Calculated properties

LDA run on yttrium scandium nitride YSc2N3 in P-3m1 finished: lowest Γ-point phonon frequency excluding acoustic modes (imaginary reported as negative) = 157.5 1/cm
PBE0@PBE run on magnesium cadmium telluride MgCdTe2 in P3m1, -3% [11-20] uniaxial strain finished: theoretical band gap E_g = 2.8 eV
PET-MAD-S 1.6 (machine-learned potential) run on SiGe5P8 in Pm, at p = 4 GPa finished: atomic volume = 21 Å3/atom
PBEsol run on intermetallic CoAgCu in P3m1, (0001)-plane biaxial strain: -1.5% finished: lattice parameter a = 2.599 Å, c lattice constant = 13.05 Å, density ρ = 10.03 g/cm³, mean nearest-neighbor separation = 2.521 Å, minimum first-shell distance around Cu = 2.481 Å, longest center-to-vertex distance in the Cu coordination polyhedron = 2.725 Å
PBE run on CrNbO4 in Cmmm, on the lattice of VNbO4 finished: net magnetic moment μ = 0.5 μB/atom
LAK run on HgSbSeS2, 2D sheet finished: theoretical minimum direct energy gap = 1.593 eV
PBEsol run on Sr2ZrTiO6 in I4/m, -1.5% uniaxial strain along [110] finished: elastic strain energy = 2.567 meV/atom, tension-positive uniaxial stress = -4.101 GPa
PBEsol run on gallium(III) selenide in R-3c, at p = 1 GPa finished: dilatation ΔV/V = -1.292 %
MEAM (force field) run on intermetallic MnFe2Ni3 in Pmmm, (100)-plane biaxial strain: +0.75% finished: elastic strain energy = 1.303 meV/atom, average in-plane normal stress (+ tensile, − compressive) = 2.382 GPa
HSE06 run on manganese selenide in I-4m2, (110)-plane biaxial strain: +1% finished: maximum spin magnetic moment on a single atom = 4.331 μB
GFN1-xTB (tight binding) run on ZrCo6Si6 in P6/mmm finished: bulk elastic modulus = 175 GPa
r2SCAN run on intermetallic IrCo2NiAl4 in Pmm2 finished: net magnetic moment μ = 0.2 μB/atom